[HSE06] Li3AlSiO4(CO3) [P21/m, no. 11]: formation energy = -2.43 eV/atom
[r2SCAN] SrCaAgF5 [Pmmn, no. 59]: formation energy = -3.45 eV/atom
[r2SCAN] half-Heusler TiIrSb: formation energy = -0.94 eV/atom
[r2SCAN] GaAl3O6 [R32, no. 155]: formation energy = -2.99 eV/atom
[r2SCAN] LuGaO [P21/c, no. 14]: formation energy = -2.30 eV/atom
[r2SCAN] Ba3Zn3N4 [P-1, no. 2]: formation energy = -0.41 eV/atom
[r2SCAN+rVV10] BaSbAs2 [C2/m, no. 12]: formation energy = -0.78 eV/atom
[r2SCAN] Hf6Nb2Mn11 [R-3m]: formation energy = -0.13 eV/atom
[r2SCAN+rVV10] Fe4S3 [R3c]: formation energy = -0.39 eV/atom
[r2SCAN] Mg5Si [P-62m, no. 189]: formation energy = 0.08 eV/atom
[r2SCAN] Sr5GeAs2 [Pnma, no. 62]: formation energy = -1.08 eV/atom
[r2SCAN] MnCoSi4 [P4/mmm, no. 123]: formation energy = -0.25 eV/atom
[r2SCAN] Au2InSn2Si3 [P-3m1, no. 164]: formation energy = -0.08 eV/atom
[r2SCAN] Nb2Rh2B3 [Pca21]: formation energy = -0.63 eV/atom
[r2SCAN] AuAlWO6 [P21/m, no. 11]: formation energy = -1.92 eV/atom
[r2SCAN] K4BN2Cl [C2/m, no. 12]: formation energy = -0.96 eV/atom
[r2SCAN] Sc2MoGa [Fm-3m, no. 225]: formation energy = -0.18 eV/atom
[r2SCAN] MgVO2 [I41/amd, no. 141]: formation energy = -2.59 eV/atom
[HSE06] TiGeMoO6 [P-421m, no. 113]: formation energy = -2.22 eV/atom
[r2SCAN+rVV10] Sn2SiTe6 [P63/mcm, no. 193]: formation energy = -0.03 eV/atom
[r2SCAN] Cu5In2Ga3S10 [I-4, no. 82]: formation energy = -0.68 eV/atom
[r2SCAN] K3BaNb2Mo2O12 [Fdd2, no. 43]: formation energy = -2.61 eV/atom
[r2SCAN+rVV10] ZrSn2O4 [I4/mmm, no. 139]: formation energy = -2.40 eV/atom
[HSE06+D3] Cu3SF [Pbcm, no. 57]: formation energy = -0.59 eV/atom
[r2SCAN+U] Lu3Cu8O16 [P-4, no. 81]: formation energy = -1.51 eV/atom
[r2SCAN] Li2Co2Pt5Ga3 [P4/nmm, no. 129]: formation energy = -0.61 eV/atom
[r2SCAN] Ti5Cu8Ga3 [Pmmm, no. 47]: formation energy = -0.21 eV/atom
[r2SCAN] LiBe4P3 [R-3m, no. 166]: formation energy = -0.44 eV/atom
[r2SCAN] Mg3Si9B36C [R3m, no. 160]: formation energy = -0.14 eV/atom
[r2SCAN] TaCo6Ni [P4/mmm, no. 123]: formation energy = -0.04 eV/atom
[r2SCAN] CaTiVCoCu [P3m1, no. 156]: formation energy = -0.12 eV/atom
[r2SCAN+U] Ho2CrO5 [Pnma, no. 62]: formation energy = -3.32 eV/atom